Simulation summary

At the rev-vdW-DF2 level, the reaction Rh(EtCp)(cod)* → Rh(EtCp)* + cod* on Rh(211) precovered with 7.9 O per nm² (1.78 nm² cell, cod: 1,5-cyclooctadiene) (remark: the layer rearranges into a higher form than its reference, and a lower one may exist; DFT didn't follow the whole path) shows a TS Rh···C distance (bond cleavage) of 2.92 Å, an imaginary frequency of the transition state (magnitude, rigid slab) of 45 cm-1, a Q$_{ads}$^TS (Bader, net) of 0.40 e and a ZPE correction to E$_a$,fwd of -0.09 eV.